Task: estimate the AM05 result for Ge$_{2}$Si [C2/m].
Answer: wavenumber of the lowest-lying optical phonon at the Brillouin zone centre (negative if imaginary) 84.07 cm⁻¹

Task: estimate the SevenNet-0 (machine-learned potential) result for MgZn$_{4}$O$_{5}$ [I$\bar{4}$m2] (uniaxial [001] strain of -1.5%).
Answer: average volume per atom 12.4 A^3/atom